formula, case, functional, remark, result
N_O defect in amorphous InGaZnO4, "at an O site originally bonded to Ga at 1.91 Å, In at 2.14 Å, In at 2.26 Å, In at 2.33 Å, Fermi level at the conduction band minimum, against ½N2 and ½O2", HSE06 (relaxed in HSE06), "a learned potential made the glass; not checked against measurements, and a related check on crystals missed; one site in one model", defect formation energy E^f[X^q] for q = +1 6.32 eV; defect formation energy E^f[X^q] for q = 0 4.93 eV; defect formation energy E^f[X^q] for q = -1 3.98 eV
aqueous cleavage of the Si-N bond of Si(NH2)2F-NHSiH3 (a cluster model of silicon nitride) by NH2OH (by its O), "3 further explicit waters, etchant at 1 mol/L, associative path", r2SCAN-D4/SMD//B3LYP-D4, "this method missed its lab check; probably overstates the barrier, as another protonated group would leave first; ωB97M-V's Si-N barriers are far below those from measured etch rates", Gibbs energy of activation at 25 °C taken as the largest increase from the reactants or any preceding minimum 49.6 kJ mol⁻¹; log10 of the reaction rate per bond in 1/s from the Eyring equation at 25 °C with 1 M etchant 4.1
cleavage of the Si–H bond in the Si(GeH3)(SiH3)2–H cluster model of SiGe by HF2⁻ in aqueous solution, "3 further explicit waters, etchant at 1 mol/L, direct path with no adduct", ωB97M-V/SMD//B3LYP-D4, this method missed its lab check, Gibbs energy of activation at 25 °C taken as the largest increase from the reactants or any preceding minimum 77.0 kJ mol⁻¹; log10 of the reaction rate per bond in 1/s from the Eyring equation at 25 °C with 1 M etchant -0.7; dilute-limit log k at 25 °C (k = second-order Eyring rate constant per bond in M⁻¹ s⁻¹) -0.7
one Ca atom adsorbed on free-standing monolayer graphene with a pentagon-heptagon grain boundary of tilt angle 21.8°, where it lands, r2SCAN+rVV10, -, Ca Bader charge 1.46 e; Hirshfeld moment on Ca 0.00 Bohr magnetons; net spin magnetization 0 Bohr magnetons; nearest-neighbour Ca–C distance 2.46 angstrom